Calculations on SnPb3STe3 in R3m (uniaxial strain ∥ [0001]: -1%) with r2SCAN+rVV10 yield a volume per atom of 31.3 Å³/atom.